First-principles data

Compound & Case & Theory & Remark & Energy of segregation from the same kind of site in bulk NiSi to the most stable site (negative if bound) [eV] \\
\hline
F_i at the (101) twin boundary in NiSi (MnP structure) & 0.99 solute atoms per nm² & GGA-PBEsol & not checked against measurements; a lower structure may exist & -1.98 \\